DFT results

r2SCAN with HSE06 band edges predicts that ZrB2 on Cd2SeTe(001) (remark: this method failed a lab check: a barrier's change between two contacts on one III–V crystal; this method failed a lab check: a barrier's change between two nitrides or other such compounds on Si or Ge) has an n-type SBH of 0.14 eV and a p-type SBH of 0.95 eV.

r2SCAN+rVV10 gives a cubic NbO (100)/cubic Li<sub>2</sub>AgSb (100) junction (remark: this method failed a lab check: work of separation) a work of separation (WoS) of 1.94 J/m2.